DFT results

Within LAK ΔSCF on r²SCAN geometries, the metal atom (of those within 4 Å) whose 1s level changes most at interstitial H (charge +1) in amorphous multicomponent oxide with In, Ga and Zn cations in a mole ratio of 2:3:1 (remark: not checked against measurements; a learned potential made the glass; without the cell's charged background, about 0.2 eV higher per unit of positive charge) is found to have a ΔEB(Ga 2p) relative to the Ga average in the defect-free film (mean of 5 sites where the atom is Ga) of 0.30 eV, a Ga 2p XPS binding-energy shift from the element's average in the defect-free film (lowest of 5 sites occupied by Ga) of -0.09 eV and a Ga 2p core-level binding energy shift relative to the Ga average in the defect-free film (maximum over 5 sites where the atom is Ga) of 0.55 eV.

Within harmonic transition-state theory on RPBE//rev-vdW-DF2, the reaction Ni(CH3NC(CH3)NCH2)(Me-amd)* → Ni(Me-amd)* + CH3NC(CH3)NCH2* on Al/Ni-terminated NiAl(110) (Me-amd: N,N'-dimethylacetamidinate) is found to have a log10 of the forward rate constant in s⁻¹ at 200 °C of 12.7, a log10 of the forward rate constant in s⁻¹ at 300 °C of 12.9, a log10 of the forward rate constant in s⁻¹ at 400 °C of 13.0 and a log10 of the site-normalized backward rate constant in s⁻¹ at unit coverages, 300 °C of 4.3.